Computed values

reaction CH3* → CH2* + H* on Al-terminated Al3Ti(110) precovered with 8.6 CH3 per nm², lateral cell area: 1.4 nm² by rev-vdW-DF2 (remark: this method missed its lab check on clean surfaces' barriers; the layer has a lower arrangement that the search missed; the surface itself rearranges; the layer rearranges into a lower form than its reference; the layer is metastable; only an estimate, as no saddle converged) => transition-state energy relative to that on the clean surface, both referenced to the gas phase 1.03 eV
Pt(111), with a quarter layer of O in fcc hollows (2×2), C atom (in C5H4N; bonded to H and 2 C; 3.7 Å above the adsorbate-free surface's top heavy atom) of reacted pyridine (split into C5H4N (on O and Pt) and H (on Pt)), coverage 0.94 per nm² by r2SCAN ΔSCF on r2SCAN+rVV10 geometries (remark: its lab check passed, but had no case like this; other products may be lower) => C 1s binding energy (referenced to the Fermi level, calibrated to one measured line) 284.31 eV
bixbyite indium oxide (space group Ia-3), Mo replacing In, charge +2, spin 1/2, on the In site with 6 O at a mean 2.19 Å, about C2 symmetry, nucleus: In with 6 O at 2.11 to 2.29 Å, 3.39 Å from the atom with the most spin, mean of 2 alike by DD-PBE0 on HSE06 geometries => quadrupolar coupling constant CQ of ¹¹⁵In 129 MHz, net spin within the atom's Voronoi cell 0.010 electrons
B1 magnesium oxide, C replacing O, total magnetic moment 2 μB for q = 0 and 1 μB for q = -1 by HISS (remark: the carrier changes its orbital on the way; such barriers missed their lab check, and real ones can be far lower) => Marcus barrier for conduction-band electron capture by the 0 charge state 0.82 eV, Marcus hole-capture barrier, q = -1 1.99 eV
H₂O₂-induced oxidation in water of the Cd–Te linkage in a Cd(OH)(H₂O)₂–TeH cluster representing CdTe, stepwise oxidative pathway, 1 M etchant, 3 added explicit waters by r2SCAN-D4/SMD//B3LYP-D4 (remark: this method missed its lab check; B3LYP-D4 and ωB97M-V disagree, so the saddle may be misplaced; the metal has fewer neighbors than in many solids, so may react far more easily than its film; the metal may hold too few waters; ωB97M-V's barriers on metals are below measured ones) => effective activation Gibbs energy at 25 °C (maximum rise above the lowest preceding minimum, reactants and off-path minima included) 46.9 kJ/mol, log10 of the reaction rate per bond in 1/s from the Eyring equation at 25 °C with 1 M etchant 4.6
gaseous SeO2Cl, name: chlorodioxoselenium by binary-encounter-Bethe (BEB) theory on G0W0 levels//ωB97X-D3(BJ) (remark: not checked against measurements) => electron-impact ionization rate constant (Maxwellian EEDF, Te = 2 eV) 1e-16 m³/s, electron-impact ionization rate constant (Maxwellian EEDF, Te = 3 eV) 1.2e-15 m³/s, electron-impact ionization rate constant (Maxwellian EEDF, Te = 5 eV) 9.4e-15 m³/s, electron-impact ionization rate constant (Maxwellian EEDF, Te = 10 eV) 5.7e-14 m³/s
monoclinic hafnium oxide (space group P2₁/c), pair made of W replacing Hf and Zr replacing Hf, charge 0, spin 1, about C1 symmetry, nucleus: W with 7 O at 2.02 to 2.20 Å, part of the defect and with the most spin by DD-PBE0 on HSE06 geometries (remark: transition-metal guests' couplings missed their lab check; the orbital term is left out, and may be large; the isotropic part lacks core polarization) => axial part b of the tungsten-183 hyperfine interaction (A∥ = a_iso + 2b) 9.84 MHz
the reaction Rh(EtCp)(chd)(g) + 13 HCOOH(g) → Rh(s) + 26 CO(g) + 43/2 H2(g), chd: 1,3-cyclohexadiene by RPBE//rev-vdW-DF2 (remark: this method missed its lab check, putting depositions too far uphill) => electronic reaction energy ΔEr 27.46 eV, free energy of reaction, ΔGr, at 200 °C and a partial pressure of 1 bar for each gas -0.42 eV, free energy of reaction, ΔGr, at 300 °C and a partial pressure of 1 bar for each gas -5.07 eV, free energy of reaction, ΔGr, at 400 °C and a partial pressure of 1 bar for each gas -9.74 eV
Mo₂C (dimolybdenum carbide) (space group Pbcn), B bound to the C vacancy, B coordination: 6 Mo, incl. E_f(V_C) vs. elemental C, B source: B₂H₆, H₂ released by PBEsol on rescaled r2SCAN geometries (remark: not checked against measurements) => solution energy without ZPE correction 0.11 eV, dissolution energy with r2SCAN zero-point correction -0.20 eV
Fe on Ga's site with added H near the interface of Al2O3 on GaN(0001), 3.4 Å into the GaN from interface 1, the Ga face, (0001), of GaN against Al2O3 by HISS (remark: one site in one model; the passivant doesn't stay bonded at the defect; its depth differs with its charge; not checked against measurements) => thermodynamic charge-state transition energy (+1/0) from the valence band top of GaN 1.55 eV
α-cristobalite SiO2(101) with 4.9 single silanols per nm², band of the bend of OH bonded to Si (one mode per cell) at the reacting site after the step O-HfCl(OH)2* + H2O → O-Hf(OH)3* + HCl (earlier: HfCl4 binds at O-H and loses Cl as HCl, then H2O replaces the grafted group's Cl with OH, releasing HCl (twice)), 1.6 nm² cell by DFT-PBEsol (remark: such values missed their lab check in r2SCAN+rVV10; the product may have lower forms) => harmonic frequency ω 1107 cm-1
amorphous InGaZnO_x (In/Ga/Zn molar ratio 1/2/1), Ga atom (bonded to 4 O; 2.87 Å from the defect) at an O vacancy (charge +2; the missing O was bonded to 2 Ga and 1 Zn; nearest metals Zn at 2.1 Å, Ga at 2.3 Å, Ga at 2.9 Å, Ga at 3.0 Å and Zn at 3.7 Å) by DFT-r2SCAN (remark: not checked against measurements; a learned potential made the glass; without the cell's charged background, about 0.2 eV higher per unit of positive charge; with the core hole its sign may differ) => ΔEB(Ga 1s, initial state) with respect to the pristine-film Ga average -0.24 eV, defect-induced initial-state shift in the Ga 1s binding energy of the same atom -0.19 eV
Pca2₁ HfO₂ with 6.25% Gd on cation sites, compensated by vacancies on 1.56% of O sites, (111) film, +1% biaxial strain, Hf₃₀Gd₂O₆₃ SQS cell, homogeneous polarization switching with polar and spacer layers interchanged by r2SCAN+rVV10 (remark: not checked against measurements) => energy difference between the reversed and initial states at fixed dopant positions 16.3 meV per formula unit, half of the polarisation reversal 2P_s along the c-axis 46.0 μC/cm², out-of-plane spontaneous polarisation 26.4 μC/cm²
a single Hf adatom at a close-packed step of Nb(110) by DFT-PBEsol (remark: the same calculation in r2SCAN+rVV10 missed its lab check on metal adatoms) => step-foot adsorption energy, E_ads = E(slab+atom) − E(slab) − E(atom) -7.101 eV
wurtzite AlN (space group P63mc), Ti on Al's site next to Zr on Al's site, charge 0, spin 1, about Cs symmetry, nucleus: Al with 4 N at 1.88 to 1.92 Å, 3.0 Å from the atom with the most spin by DD-PBE0 on HSE06 geometries (remark: the ground state is unsure; the isotropic part lacks core polarization) => a_iso(²⁷Al) 9.04 MHz, ²⁷Al anisotropic hyperfine constant b (A∥ = a + 2b) 0.51 MHz
4H-SiC(0001) surface with each topmost Si atom terminated by one OH group, band of the torsion of OH bonded to Si (one mode per cell) at the reacting site after the step O-H* + Hf(NMe2)4 → O-Hf(NMe2)3* + HNMe2, A_cell = 1.0 nm² by r2SCAN+rVV10 (remark: not checked against measurements; an idealized termination; the product may have lower forms) => IIR per cell (E ⊥ surface) 31 km/mol
reaction HfH(NH2)CpCl* → HfHCpCl* + NH2* on Hf/N-terminated HfN(100) by rev-vdW-DF2 (remark: this method missed its lab check) => energy barrier for the surface reaction from the adsorbed initial state 0.87 eV
reaction Ir(acac)(cod)(g) + SiHCl₃(g) → Ir(SiCl₃)(cod)(g) + Hacac(g), Hacac: acetylacetone (enol), acac: acetylacetonate, cod: 1,5-cyclooctadiene by PW6B95-D3(BJ)//ωB97X-D3(BJ) (remark: not checked against measurements) => H(TS) − ΣH(isolated starting reactants) at 298 K for step 1 of 2 on the singlet path 14.9 kJ/mol
clean Ru(0001), band of the umbrella of CH3 bonded to N (mixed with the antisymmetric deformation of CH3 bonded to N; 10 modes per cell) at the reacting site after the step Ta(NMe2)5 → Ta(NMe2)4* + NMe2*, A_cell = 1.0 nm² by r2SCAN+rVV10 (remark: such values missed their lab check in r2SCAN+rVV10; the product may have lower forms) => ω_harm (lowest mode of the band) 1393 cm-1, harmonic vibrational frequency of the band's highest mode 1452 cm-1
Ru in place of one Si atom 2.6 Å below the Si/Ti-terminated Ti5Si3(0001) surface by BEEF-vdW on rescaled rev-vdW-DF2 geometries (remark: the same calculation in rev-vdW-DF2 missed its lab check on pure metals; run without spin, though it may be magnetic; reference state: run without spin, though it may be magnetic) => segregation energy ΔE_seg referenced to a like site 5.1 Å beneath the surface (negative values favour this site) -0.36 eV
interstitial hydrogen near the interface between amorphous SiO₂ and monolayer MoS₂, 5.1 Å into the amorphous SiO2 from interface 2, bonded to 1 O at charge +1, bonded to 1 Si at charge -1, Fermi level at the VBM of monolayer MoS2, against H2 molecules by HISS (remark: one site in one model; its depth differs with its charge; not checked against measurements) => formation energy (q = +1) -0.22 eV, formation energy (q = -1) 3.94 eV
ruthenium diffusion along the CSL heterointerface of Cu(111) and Ti(0001), 4:3 surface cells in registry, relative rotation 30°, titanium strained by -0.6% and -0.6% by DFT-PBEsol (remark: the same calculation in r2SCAN missed its lab check; an idealized interface; metastable, as the host can rebuild around the defect; the defect probably lies lower away from the interface) => relative energy of the Ru interstitial or interstitialcy, referenced to the most stable Ru state there 1.43 eV
an Al vacancy near the interface of pseudomorphic Al0.25Ga0.75N on GaN(0001), 3.5 Å into the Al0.25Ga0.75N from interface 2, the N face, (000-1), of GaN against Al0.25Ga0.75N, at a site bonded to 4 N by DFT-HSE06 (remark: one site in one model; this method missed its lab check) => ε_vert(0→-1) − E_VBM(GaN) 1.96 eV, reorganization energy in the final charge state, q = 0 → -1 0.59 eV, ε_vert(-1→0) − E_VBM(GaN) 0.86 eV, reorganization energy in the final charge state, q = -1 → 0 0.52 eV, 1D configuration coordinate offset ΔQ, charge states 0/-1 2.1 amu^½ Å
Si0.5Ge0.5(100)-(2×1), with one H on each dimer atom, reaction Si-H* + ZrCp(NMe2)3 → Si-Zr(C5H5)(NMe2)2* + HNMe2 (ligand exchange on a hydrogen-ended surface), 1.22 nm² cell by r2SCAN+rVV10 (remark: one random arrangement of the alloy) => interatomic distance of the newly created Zr-Si bond in the reaction product 2.85 Å
clean Mo(110), C atom (bonded to H and 2 C, and to 3 Mo of the surface) of intact adsorbed Ru(EtCp)2, coverage 0.89 × 10¹⁴ cm⁻² by PBEsol ΔSCF on r2SCAN+rVV10 geometries (remark: its lab check passed, but had no case like this; partly dissociated, with a bond stretched by over 18%) => C 1s binding energy (referenced to the Fermi level, calibrated to one measured line) 284.64 eV
atomic Cl on the Si-terminated hexagonal MoSi2(10-11) surface, Cl at 1.4 at./nm², strongest binding site by RPBE on rescaled rev-vdW-DF2 geometries (remark: the same calculation in rev-vdW-DF2 missed its lab check on pure metals) => chemisorption energy of Cl relative to HCl(g) − ½ H₂(g), negative if exothermic -0.81 eV
unmodified ZrO₂(001) in the monoclinic phase, ordered monolayer of C6H6O (R-OH → RO* + H*, R = phenyl, H* on a surface anion), coverage 2.48 molecules nm⁻², 2 per surface cell by rev-vdW-DF2 (remark: this kind of calculation missed its lab check) => coating thickness t (highest atom of the surface before coating to highest atom of the monolayer, H ignored) 4.5 Å
4H-SiC:Pb (P63mc, [Pb] = 3.0×10²¹ cm⁻³, 6.25% of Si sites), r2SCAN cell dimensions of the dopant-free crystal, periodic neutral dopants, h site 4-fold coordinated by C, local point group 3m, spin-orbit effects excluded by TASK on r2SCAN geometries (remark: not checked against measurements; another form is close in energy, and other methods may prefer it) => free-carrier-to-dopant ratio n_free/N_dop (carriers in host bands) 0.00
clean Cu(111), N atom (bonded to 2 C and Sn, and to Cu of the surface; one of 2 alike) of intact adsorbed Sn(NMe2)4, coverage 0.67 × 10¹⁴ cm⁻² by r2SCAN+rVV10 (remark: partly dissociated, with a bond stretched by over 18%; at best metastable, as a reacted form is lower) => r(N-C) 1.46 Å, r(N-Sn) 2.39 Å, N(adsorbate)-Cu(surface) bond distance 2.01 Å, height z (z = 0 at the top heavy atom of the adsorbate-free surface) 2.2 Å
amorphous InGaZnO_x (In/Ga/Zn molar ratio 2/3/1), O atom (neighbours Ga at 1.81 Å (which has 4 O), In at 2.14 Å (5 O), In at 2.17 Å (4 O); 3.38 Å from the defect) at an O vacancy (charge 0; the missing O was bonded to 3 In; nearest metals In at 1.8 Å, In at 2.0 Å, In at 2.5 Å, Zn at 3.4 Å and Ga at 3.5 Å) by r2SCAN with half a core hole (remark: such values missed their lab check; a learned potential made the glass) => O K-edge absorption onset shift relative to the same atom without the defect -0.46 eV, O K-edge NEXAFS centroid shift referenced to the same atom without the defect 0.41 eV
Na-segregated Mo(001)/TiN(001) coincidence interface, on the most strongly compressed Mo site, 0.79 nm²/solute, 8:9 matched surface cells, rotated 45°, TiN strained by -0.7%/-0.7% by DFT-r2SCAN (remark: not checked against measurements; an idealized interface, with no sites tried inside the TiN) => segregation energy relative to a substitutional site in bulk Mo (negative = favorable segregation) -0.72 eV
bond scission step CF3C(O)CHC(CF3)O* → CF₃C(O)CC(CF₃)O* + H* on Ir(100), hfac: hexafluoroacetylacetonate by optB88-vdW//rev-vdW-DF2 (remark: the same calculation in rev-vdW-DF2 missed its lab check) => energy barrier for the surface reaction from the adsorbed initial state 0.91 eV